{"formula": "Au5Li3", "sg": "No. 156", "xc": "GGA-PBEsol", "volume per atom [Å³ per atom]": 16.5}